Simulation summary

According to r2SCAN, a configurationally random alloy of LaRh0.75Lu0.25O3 (space group #62) has a formation energy per atom of -2.73 eV atom⁻¹.

According to r2SCAN, MgV6O15 (space group Cm) has a formation energy per atom of -2.56 eV atom⁻¹.

At the r2SCAN level, a configurationally random alloy of La0.5Y0.5B6 (space group #221) shows a formation energy per atom of -0.54 eV atom⁻¹.

At the r2SCAN level, a configurationally random alloy of BP0.077N0.923 (space group #216) shows a formation energy per atom of -1.07 eV atom⁻¹.